Simulation summary

| Formula | Space group | Case | Functional | Remark | Result |
|---|---|---|---|---|---|
| amorphous In-Ga-Zn oxide (In:Ga:Zn = 2:2:1) | - | O atom (bonded to 1 In and 2 Ga; 3.10 Å from the defect) at interstitial H (charge -1; as H on metal; nearest metals In at 1.9 Å, In at 2.0 Å, Zn at 2.5 Å, Ga at 2.7 Å and Zn at 3.1 Å) | r2SCAN meta-GGA | not checked against measurements; a learned potential made the glass; usually not the lowest form at this charge; includes a lasting rearrangement of the glass; without the cell's charged background, about 0.2 eV higher per unit of positive charge; with the core hole its sign may differ | initial-state oxygen 1s core-electron binding energy minus its mean value in the film without defects 0.21 eV; initial-state ΔBE(O 1s) vs. the same atom without the defect 0.13 eV |
| monoclinic (P21/c) Hf0.5Zr0.5O2 with Sc on 6.25% of the cation sites and compensating vacancies on 1.56% of the O sites | - | clamped to the polar phase's (111) plane at -1% biaxial strain, in its own lowest orientation, one quasi-random Hf15Zr15Sc2O63 cell | r2SCAN meta-GGA | not checked against measurements; the monoclinic phase is strongly distorted | energy relative to the polar orthorhombic Pca2_1 film 10.3 meV per formula unit |
| single Ru atom on freestanding 1H-MoSe2 monolayer with two adjacent Se column vacancies (four Se atoms missing) | - | - | r²SCAN+rVV10 | not checked against measurements; a trap on the path costs more to leave; leaving the opening costs more | energy barrier for passing through the monolayer from the landing site 0.82 eV |
| beta-Si3N4 | - | sodium on the silicon site (Na_Si) | r²SCAN with HSE06 band edges | the host's gap may be too narrow | (-/0) defect level above the top of the valence band 1.28 eV; (-/0) defect level below the bottom of the conduction band 4.49 eV; (2-/-) defect level above the top of the valence band 1.86 eV; (2-/-) defect level below the bottom of the conduction band 3.91 eV |
| free-standing (011) slab of polar orthorhombic (Pca21) Hf0.5Zr0.5O2 with 8 cation layers | - | polarization along c, alternating Hf and Zr planes, 3 O replaced by NH per 37 Å² cell on each surface | HSE06 on r²SCAN+rVV10 geometries | not checked against measurements; it may have no barrier to the lower form; sensitive to the arrangement of H; only metastable; the k-mesh can miss a band edge | electron affinity (EA) based on the bulk conduction band edge, on the face with positive polarisation charge -0.12 eV; E_vac − E_CBM(bulk) at the negative polar face 0.71 eV |
| orthorhombic Ni2Si | #62 | hydrogen interstitial (H_i), most stable position, H coordination: 5 Ni + 1 Si | r2SCAN meta-GGA | - | H vibrational energy ħω (lowest of three modes, frozen host lattice) 41 meV; H vibrational energy ħω (middle of three modes, frozen host lattice) 89 meV; highest vibrational mode energy ħω of H (host atoms fixed) 159 meV |
| amorphous InGaZnO_x (In/Ga/Zn molar ratio 1/1/2) | - | In atom (with a share of the trapped electrons; neighbours O at 2.12, 2.20, 2.35, 2.39 and 2.44 Å; nearest metal In at 2.74 Å; 2.7 Å from the defect) at interstitial H (charge -1; as a hydroxyl; nearest metals Ga at 2.4 Å, In at 2.7 Å, In at 2.8 Å, Zn at 3.0 Å and In at 3.0 Å) | r²SCAN ΔSCF | not checked against measurements; a learned potential made the glass; it may ionize in a larger cell; metals trap two of the electrons, and in HSE06 such forms are almost never as stable as charge +1; includes a lasting rearrangement of the glass; without the cell's charged background, about 0.2 eV higher per unit of positive charge | In 3d core-level binding energy shift relative to the In average in the defect-free film -0.19 eV |
| zinc blende SiC | - | complex of nitrogen on the carbon site and a carbon vacancy (N_C–V_C), 3C polytype, charge 0, spin 1/2, about Cs symmetry, nucleus: Si with 4 C at 1.88 to 1.89 Å, 3.05 Å from the atom with the most spin, mean of 2 alike | DD-PBE0 on HSE06 geometries | the isotropic part lacks core polarization | ²⁹Si a_iso -9.40 MHz; anisotropic part b of the silicon-29 hyperfine interaction (where A∥ = a + 2b) -1.37 MHz |